Computed values

Ni2SnTe2, sheet, double layer, interlayer rotation 180°, Te at the Ni top site / rev-vdW-DF2 / work function Φ: 5.1 eV
Ta2CSeTe, sheet / HSE06+D3(BJ) (remark: doubtful) / work function Φ: 5.0 eV
ZnSnO3, sheet, bilayer, 0° twist, O atop O / r²SCAN+D3(BJ) (remark: doubtful) / work function Φ: 5.4 eV
SnZnS2, sheet, bilayer, 180° twist, S above a hollow site / r2SCAN (remark: doubtful) / work function Φ: 3.3 eV
Mn2SSe2, sheet / r²SCAN+rVV10+SOC (remark: doubtful) / work function Φ: 5.7 eV
MnSeTe, sheet, bilayer, 0° twist, Se atop Se / HSE06 (remark: doubtful) / work function Φ: 4.9 eV
NiTe, sheet, bilayer, 180° twist, Te above subsurface Te / r²SCAN+D3(BJ) / work function Φ: 4.7 eV
WSTe, sheet, two layers, turned 180°, S over Te / r²SCAN+D3(BJ) (remark: doubtful) / work function Φ: 3.1 eV
Ni3GeTe2, sheet, double layer, interlayer rotation 180°, Te at the Ge top site / r²SCAN+D3(BJ) / work function Φ: 4.4 eV
NpO2F2, sheet / LDA+U (remark: doubtful) / work function Φ: 7.7 eV
Ni3GaTe2, sheet, bilayer, 0° twist, Te atop Te / HSE06+D3(BJ) / work function Φ: 4.5 eV